Simulation summary

DFT (PBEsol) run on Ni2PtMn (P4/mmm), on the lattice of Ni2PtPd finished: lowest optical phonon frequency at Γ (imaginary shown as negative) = 139.1 1/cm
HSE12+SOC run on TiPt2Se3Te3 (P3m1) finished: N(E) within ~0.2 eV of E_F = 0.134 states/eV per atom
BEEF-vdW run on Cd-Sc-Pd compound Cd₂ScPd₂ (C2/m) finished: volume = 18.9 A^3/atom
AM05 run on CuHg2GaSe4 (I-4), +2.25% shear strain between [110] and [001] finished: E_strain = 1.151 meV/atom, τ_shear = 0.617 GPa
DFT (PBEsol) run on fluorite cerium dioxide, -1.5% biaxial strain parallel to (110) finished: E_strain = 5.686 meV/atom, direction-averaged in-plane stress σ_ip (positive for tension) = -4.659 GPa
r2SCAN meta-GGA run on As1 B3 P1 Sb1 (Imm2), at 9 GPa finished: lowest optical phonon frequency at Γ (imaginary shown as negative) = 144.9 1/cm, orientation-averaged phonon thermal conductivity at room temperature = 241.6 W/(m K), direction-averaged lattice contribution to the thermal conductivity at room temperature with every element isotopically pure = 294.5 W/(m K)
r²SCAN0 run on Ag2 S1 Se3 Sn1 Zn1 (Cm) finished: theoretical lowest direct bandgap = 1.758 eV
r2SCAN meta-GGA run on ordered In₀.₂₅Ga₀.₇₅P₀.₅Sb₀.₅ (P3m1), -1.5% biaxial strain parallel to (0001) finished: volume = 25.2 A^3/atom
WC run on As1 Ca2 Cd2 Cl1 S2 (Imm2) (remark: doubtful) finished: harmonic mean of the directional hole effective masses = 0.968 mₑ
DFT (PBEsol) run on BaAu (P63/mmc) finished: Debye characteristic temperature from elastic data = 102.3 K
DFT (PBEsol) run on magnesium cadmium zinc sulfide (MgCd₃Zn₃S₇) (R3m) finished: volume = 22.0 A^3/atom
r2SCAN meta-GGA run on ordered LaAs₀.₅Sb₀.₅ (P4/mmm) finished: length of lattice vector a = 4.519 Å, unit-cell edge length c = 6.396 Å, density ρ = 6.032 g/cm^3, nearest-neighbor distance averaged over all atoms = 3.196 Å
r2SCAN meta-GGA run on zinc scandium indium nitride (ZnSc₂InN) (P4/mmm) finished: volume = 16.7 A^3/atom
HLE17 run on As1 B4 P1 Sb2 (Pmm2), at 12 GPa finished: theoretical energy band gap = 0.71 eV
r2SCAN meta-GGA run on scandium silicide (Sc₂Si) (P-62m) (remark: doubtful) finished: phonon-limited basal-plane resistivity at room temperature = 116.8 μΩ·cm, ρ_c (phonon-limited, 300 K) = 125.6 μΩ·cm, electron-phonon coupling strength λ = 0.429, 300 K electron mean free path = 1.934 nm
r2SCAN meta-GGA run on Ca2MnNi2 (C2/m) finished: enthalpy of formation = -0.08 eV atom⁻¹
SevenNet-l3i5 (machine-learned potential) run on tungsten zirconium titanium nitride (WZr₂TiN₄) (Pmm2) finished: volume = 11.2 A^3/atom
r2SCAN meta-GGA run on NaBC (P63/mmc), -1.5% biaxial strain in the (0001) plane finished: E_strain = 7.978 meV/atom, direction-averaged in-plane stress σ_ip (positive for tension) = -9.320 GPa
LAK run on RuPt (P-6m2) finished: volume = 15.1 A^3/atom
DFT (PBEsol) run on scandium cadmium indium oxide (ScCdInO₄) (R3m) finished: harmonic mean of the directional hole effective masses = 2.049 mₑ, modulus of rigidity (Hill average) = 35.63 GPa, Hill-averaged Young's modulus = 98.92 GPa, elastic modulus C11 = 210.9 GPa, elastic modulus C12 = 140.4 GPa
HSE06 hybrid DFT run on magnesium lead tin sulfide (MgPb₂SnS₄) (P2/m), +2.4% uniaxial deformation along [100] finished: volume = 24.1 A^3/atom
r2SCAN meta-GGA run on K2NiCl4 (P4/mmm) finished: enthalpy of formation = -1.62 eV atom⁻¹
HSE06 hybrid DFT run on ordered Ga₀.₂₅In₀.₇₅P (Pmn2₁) finished: volume = 24.3 A^3/atom
r2SCAN meta-GGA run on AgMgAsS4 (I-4) (remark: without LO-TO splitting) finished: ω_max(Γ) = 397 1/cm
DFT (PBEsol) run on KRbCrH5 (Pmmm) (remark: not the ground state) finished: volume = 16.5 A^3/atom
HSE06 hybrid DFT run on lithium magnesium titanium selenide (Li₂MgTiSe₄) (I-4) finished: volume = 24.9 A^3/atom
AM05 run on Ta-Fe-Co-Ni compound Ta₂FeCoNi₄ (Cmmm) (remark: doubtful: it includes the strain energy of another functional's geometry) finished: enthalpy of formation = -0.27 eV atom⁻¹
PBEsol+D3(BJ) run on Al₄CO₄ (aluminum tetraoxycarbide) (Cmc2₁) finished: average high-frequency dielectric constant = 3.353, long-wavelength refractive index n_∞ averaged over polarisation directions = 1.831; vs observed: Al4CO4 (orthorhombic): refractive index 2.01 (at 589 nm, greatest principal value)
DFT-LDA run on V-Cu-Ag compound V₆Cu₃Ag (Amm2) finished: N(E) within ~0.4 eV of E_F = 0.809 states/eV per atom
WC run on Cd2 O1 S1 (Pmc2₁) finished: theoretical energy band gap = 0.21 eV
SevenNet-0 (machine-learned potential) run on Cu2HgSnSe2Te2 (Fmm2), +1% uniaxial strain along [010], other dimensions held finished: E_strain = 0.539 meV/atom, uniaxial tensile stress (negative in compression) = 0.596 GPa
r²SCAN+rVV10 run on CdBeZn2O4 (I-42m) finished: theoretical energy band gap = 1.52 eV